Computed values

## chromium phosphate (I41md)
r2SCAN+U results
net magnetic moment: 0.00 μB/atom

## Rb2Mg2O3 (I213)
HSE06 hybrid DFT results
net magnetic moment: 0.00 μB/atom

## Eu(OH)Cl (P63mc)
DFT (PBE) results
net magnetic moment: 1.75 μB/atom

## thallium gallium telluride (Pnma)
r2SCAN meta-GGA results
net magnetic moment: 0.00 μB/atom

## KB3CN2 (Amm2)
r2SCAN meta-GGA results
net magnetic moment: 0.00 μB/atom

## NiAlCrO4 (P4122)
r2SCAN+U results
net magnetic moment: 0.00 μB/atom

## Li2Ni3F8 (Pmna)
r2SCAN+U results
remark: the magnetic order is undecided
net magnetic moment: 0.00 μB/atom

## RbSnF3 (R3m)
HSE06+D3 results
net magnetic moment: 0.00 μB/atom